DFT results

Formula, Symmetry, Case, Functional, Remark, Result, experiment
Ti2N, P-31m, -, DFT-PBEsol, -, electron-phonon resistivity at 300 K 89 μΩ-cm, -
Pb2AlTaO6, Pmm2, -, DFT-PBEsol, doubtful, electron effective mass 0.43 m_0, -
PbGeO4, P21/c, -, BEEF-vdW, -, Hill-averaged shear modulus G_H 67.55 GPa; isotropic Young's modulus in the Voigt–Reuss–Hill (VRH) scheme 176.5 GPa; highest Γ-point phonon frequency of the simulation cell 647.5 cm^-1; polycrystalline Poisson's ratio ν (Hill average) 0.306; v_L (polycrystal) 5.351 km s⁻¹; aggregate shear-wave velocity V_S 2.827 km s⁻¹, -
ZrP2O6F2, P-3m1, +2% biaxial strain in the (0001) plane, HSE06+D3(BJ), -, calculated minimum vertical band gap 5.830 eV; strain energy 6.510 meV per atom; mean in-plane normal stress in the tension-positive convention 3.881 GPa, -
rhombohedral Zr3Si4C7, "R3m, #160", -, MACE-MPA-0 (machine-learned potential), -, volume per atom 13 Å³ per atom, -
monoclinic ordered Bi2S0.5Se2.5, "C2/m, #12", -, PET-MAD-S 1.6 (machine-learned potential), -, frequency of the lowest Γ-point optical mode (negative values denote imaginary frequencies) -32.54 cm^-1, -
Ca2ZnO3, Immm, -, SevenNet-l3i5 (machine-learned potential), -, volume per atom 13 Å³ per atom, -
rhombohedral Sn4SSeTe2, "R3m, #160", -, SOGGA, -, frequency of the lowest Γ-point optical mode (negative values denote imaginary frequencies) 39.23 cm^-1, -
trigonal B2Al4AsSb5, "P3m1, #156", "[0001], [1-100] shear strain component = +4.5%", BLYP, -, calculated E_gap 0.0 eV, -
YMnFeGe2, I-4m2, -, PBEsol+SOC, doubtful: the result may owe much to the strain of another method's geometry, total magnetic moment per atom 0.8 μ_B/atom, -
hexagonal LaCuO2, "P63/mmc, #194", -, PBEsol+D3(BJ), -, frequency of the lowest Γ-point optical mode (negative values denote imaginary frequencies) 26.49 cm^-1, -
rhombohedral ScCu2Ga4, "R-3m, #166", -, DFT (r2SCAN), -, ΔH_f -0.3 eV atom⁻¹, -
rhombohedral Mg2HgZn2Se5, "R3m, #160", uniaxial strain ε = +1% along [11-20], hybrid DFT (HSE06), -, calculated minimum vertical band gap 1.449 eV; strain energy 0.445 meV per atom; axial stress under uniaxial loading (tensile positive) 0.553 GPa, -
tetragonal Cd3Cu, "P4/mmm, #123", -, DFT (r2SCAN), doubtful, DOS within ~0.2 eV of E_F 0.338 states/eV per atom; mean Fermi velocity ⟨v_F⟩ 10.57 10⁵ m/s, -
rhombohedral In4AlP4Sb, "R3m, #160", -, r2SCAN50, -, calculated minimum vertical band gap 2.195 eV, -
monoclinic HfW2NbSi4, "Pm, #6", -, r2SCAN+SOC, -, DOS within ~0.2 eV of E_F 0.377 states/eV per atom, -
K5AuI4, I4/mmm, -, DFT (LDA), -, ΔH_f -1.4 eV atom⁻¹, -
trigonal Al2BPAs2, "P3m1, #156", "(0001) biaxial strain, ε_∥ = +1%, ε_⊥ = 0", DFT (LDA), -, strain energy 2.220 meV per atom; mean in-plane normal stress in the tension-positive convention 1.891 GPa, -
NbTi3Sb2P2, P3m1, "+3% uniaxial strain along [0001], other dimensions held", PET-OMat-S (machine-learned potential), without LO-TO splitting, highest Γ-point phonon frequency 392 cm^-1, -
LaNbO4, Cmc21, -, MACE-MPA-0 (machine-learned potential), -, ΔH_f -3.2 eV atom⁻¹, -
orthorhombic GaAl2N3, "Imm2, #44", -, DFT (r2SCAN), -, volumetric mass density 4.272 g/cm^3; mean nearest-neighbor separation 1.897 angstrom; a-axis lattice constant 3.121 angstrom; lattice constant b 9.361 angstrom; length of lattice vector c 4.409 angstrom; average distance from the Ga site to its 4 nearest neighbors 1.951 angstrom, -
β-TeO3, -, -0.8% isotropic strain within the (10-10) plane, DFT-PBEsol, -, static k value 15, -
orthorhombic AuF2, "Cmce, #64", -, vdW-DF2, -, volume per atom 17 Å³ per atom, -
rhombohedral Ge3Sn6C, "R3m, #160", -, BEEF-vdW, doubtful: it includes the strain energy of another functional's geometry, ΔH_f 0.4 eV atom⁻¹, -
cubic TaNbMoRh, "F-43m, #216", -, DFT-PBEsol, -, Debye characteristic temperature from elastic data 362.3 K, -
tetragonal KIn4I5, "I4/m, #87", -, DFT-PBEsol, -, elastic stiffness coefficient c13 3.53 GPa; elastic stiffness coefficient c33 43.75 GPa; elastic stiffness coefficient c44 2.51 GPa; polycrystalline Poisson's ratio ν (Hill average) 0.326; v_L (polycrystal) 2.344 km s⁻¹; aggregate shear-wave velocity V_S 1.192 km s⁻¹, -
monoclinic Li4SO3H4, "Pm, #6", -, MACE-MPA-0 (machine-learned potential), doubtful: the cell and its end members may not have kept one structure, formation energy referenced to the Ama2 phases of LiOH and LiSH 41.23 meV per atom, -
Mg3ZnSeTe3, Cm, "+1.5% biaxial strain in the (100) plane, other dimensions held", hybrid DFT (HSE06), -, calculated E_gap 2.4 eV, -
Al3GaO4, P1, -2.4% uniaxial strain along [001], r2SCAN+D3(BJ), -, average ε_∞ 3.869; direction-averaged n(0) 1.967, -
tetragonal HfZr2Pd, "P4/mmm, #123", -, BEEF-vdW, -, volume per atom 21 Å³ per atom, -
zinc-blende CdSe, "F-43m, #216", -, DFT (r2SCAN), -, a-axis lattice constant 6.138 angstrom; volumetric mass density 5.497 g/cm^3; mean nearest-neighbor separation 2.658 angstrom; mean Cd–neighbor distance (4 nearest neighbors) 2.658 angstrom, "a = 6.06 Å (zincblende, 300 K), density = 5.66 g/cm³ (zinc blende)"
HgMg4S2Te3, R3m, -, r2SCAN+rVV10, doubtful: it includes the strain energy of another functional's geometry, ΔH_f -1.0 eV atom⁻¹, -